Computed values

ordered Ga0.2Al0.8As in I-4 was studied in DFT-HSE06, where its calculated smallest direct band-gap energy Eg,dir equals 2.56 eV. Within DFT-HSE06, RbTlO2 in I-42d is found to have a calculated smallest direct band-gap energy Eg,dir of 1.69 eV and a bandgap calculated with spin–orbit coupling (SOC) of 1.69 eV.